Calculated properties

[DFT-PBE] strontium lanthanum gallate (space group I4mm, tetragonal), (100) facet, film thickness 7.7 Å: electron affinity = 1.46 eV
[PBE+D3(BJ)] stannous oxide (space group Pmn21, orthorhombic), ultrathin sheet, 3-layer slab: electron affinity = 3.29 eV [expt.: SnO (P4/nmm): electron affinity 3.8 eV (printed film about 4 nm thick, UPS)]
[PBE+D3] magnesium telluride (space group P63mc, hexagonal), (10-10) facet, film thickness 4.0 Å: electron affinity = 3.01 eV
[DFT-PBE] chalcopyrite copper aluminum sulfide, (110) facet, film thickness 3.7 Å: electron affinity = 3.19 eV
[DFT-PBE] SnGeO4 (space group Cmmm, orthorhombic), (100) facet, film thickness 13.1 Å: electron affinity = 7.28 eV
[RPBE] Cd2SbPS6, ultrathin sheet (remark: doubtful): electron affinity = 4.48 eV
[HSE06@PBE] LiAgF2 (space group I-42d, tetragonal), (110) facet, film thickness 7.3 Å: electron affinity = 4.00 eV
[LAK] In4Te3S, ultrathin sheet (remark: doubtful): electron affinity = 3.91 eV
[r2SCAN+D3(BJ)] In5GaSe4S2 (space group Cm, monoclinic), ultrathin sheet, 1-layer-thick film: electron affinity = 4.31 eV
[PBE0] SnSi2 (space group I41/amd, tetragonal), (101) facet, 4.0 Å film with H-terminated surfaces: electron affinity = 2.83 eV
[HSE03] silver hydrogen fluoride (space group R-3m, rhombohedral), (11-20) facet, film thickness 7.4 Å: electron affinity = 3.60 eV
[DFT-PBEsol] cubic zirconium oxysulfide, (001) facet, film thickness 5.7 Å: electron affinity = 3.21 eV
[DFT-PBE] wurtzite magnesia, (10-10) facet, film thickness 5.7 Å: electron affinity = 2.67 eV [expt.: MgO (Fm-3m): electron affinity 1 eV]
[hybrid DFT (HSE06)] GeO2, (101) film, about 7 Å thick, with S for the outermost O: electron affinity = 4.83 eV
[DFT-PBEsol] SnSiO4 (space group Pmn21, orthorhombic), (100) facet, film thickness 4.4 Å: electron affinity = 6.82 eV
[DFT-PBEsol] stishovite (silicon dioxide) (space group P42/mnm, tetragonal), (110) facet, film thickness 8.9 Å: electron affinity = 4.16 eV [expt.: SiO2 (phase not stated): electron affinity 0.9 eV]
[HSEsol] AlBN2 (space group P3m1, trigonal), (11-20) facet, film thickness 7.1 Å: electron affinity = 2.12 eV
[PBE+D3(BJ)] δ-GaSe (space group P63mc), sheet, 2 layers: electron affinity = 3.99 eV [expt.: GaSe (phase not stated): electron affinity 3.35 eV]
[DFT-PBE] rock-salt MgSe (space group Fm-3m), (110) surface, 5.8 Å film: electron affinity = 4.46 eV
[HSEsol] CdHgSeTe (space group P3m1, trigonal), (11-20) facet, film thickness 6.8 Å: electron affinity = 3.93 eV
[DFT (r2SCAN)] LaSO (space group Cmce, orthorhombic), (110) facet, film thickness 5.4 Å: electron affinity = 1.66 eV
[DFT-PBE] ZrO2 (space group Pca21), (100) surface, 7.9 Å film: electron affinity = 3.56 eV [expt.: ZrO2 (phase not stated): electron affinity 2.5 eV]
[PBE0@PBE] body-centered tetragonal zinc(II) oxide, (100) facet, film thickness 5.6 Å: electron affinity = 3.20 eV [expt.: ZnO (phase not stated): electron affinity 4.1 eV (from conduction band level)]
[HSE06@PBE] MgZn3O4 (space group P3m1, trigonal), (11-20) facet, film thickness 4.9 Å: electron affinity = 3.77 eV